Computed values

r2SCAN+rVV10 gives TlGaTe2 in I4/mcm a lowest optical vibration at Γ of 22 cm⁻¹, a highest vibration at Γ, with the longitudinal shift of 227 cm⁻¹ and a mean frequency of the polar vibrations of 29 cm⁻¹.
DFT (PBEsol) predicts that LaAu2In2 in I4/mmm has a lowest optical vibration at Γ of 42 cm⁻¹, a highest vibration at Γ, without the longitudinal shift of 157 cm⁻¹ and a frequency of La in step with its own copies of 71 cm⁻¹.